crystal & symmetry & method & result \\
\hline
Al7Zn3Ag2 & P2/m, monoclinic & r²SCAN & closest Ag–Zn contact distance 2.68 Å; closest Ag–Al contact distance 2.70 Å; closest Zn–Al contact distance 2.72 Å \\
Ag5MgSc6 & Immm, orthorhombic & r²SCAN & closest Sc–Ag contact distance 2.89 Å; closest Sc–Mg contact distance 3.02 Å \\
Pt3TiY2Si4 & P-4m2, tetragonal & r²SCAN & closest Pt–Si contact distance 2.41 Å; closest Ti–Si contact distance 2.54 Å; closest Y–Si contact distance 3.12 Å \\
PtNi8Ca3 & R-3m, rhombohedral & r²SCAN & smallest nickel–nickel separation d_min 2.38 Å; closest Ni–Pt contact distance 2.62 Å; closest Ca–Ni contact distance 2.87 Å \\
V2Mn2CsO7Cl & Pma2, orthorhombic & r2SCAN+U & closest V–O contact distance 1.68 Å; closest Mn–O contact distance 2.05 Å; closest Mn–Cl contact distance 2.56 Å; closest Cs–O contact distance 3.18 Å \\
Sr6NiGa & Amm2 & r²SCAN & closest Ni–Ga contact distance 2.37 Å; closest Sr–Ni contact distance 2.96 Å; closest Sr–Ga contact distance 3.34 Å; smallest strontium–strontium separation d_min 3.74 Å \\
C16H20F12O4 & P-1, triclinic & r2SCAN+rVV10 & closest C–H contact distance 1.09 Å; closest C–F contact distance 1.34 Å; closest C–O contact distance 1.38 Å \\
SnGaEu & P63/mmc, hexagonal & r²SCAN & closest Ga–Sn contact distance 2.74 Å; closest Eu–Ga contact distance 3.06 Å; closest Eu–Sn contact distance 3.35 Å \\
GaZr5Sb2 & I4/mcm, tetragonal & r²SCAN & smallest gallium–gallium separation d_min 2.77 Å; smallest zirconium–zirconium separation d_min 2.77 Å; closest Zr–Ga contact distance 2.87 Å; closest Zr–Sb contact distance 2.92 Å \\
Pd6ZrSi4 & P-6m2, hexagonal & r²SCAN & closest Pd–Si contact distance 2.36 Å; closest Zr–Si contact distance 2.97 Å \\
Ce3BaK2O8 & R3m, rhombohedral & r²SCAN & closest Ce–O contact distance 2.20 Å; closest Ba–O contact distance 2.54 Å; closest K–O contact distance 2.61 Å \\
C10H10Cl2N2Si & P-1, triclinic & r2SCAN+rVV10 & closest H–C contact distance 1.08 Å; closest N–C contact distance 1.33 Å; closest H–Si contact distance 1.49 Å; closest Si–Cl contact distance 2.26 Å \\